{"formula": "VTiSi4", "sg": "F222", "xc": "AM05", "density of states within about 0.4 eV of the Fermi level [states/eV per atom]": 0.350}
{"formula": "ε-FeSi-type nickel monosilicide (001)", "case": "4.5 Å thick", "xc": "DFT-LDA", "work function [eV]": 4.94, "experiment": "NiSi (Pnma): work function 4.84 eV (approximate value)"}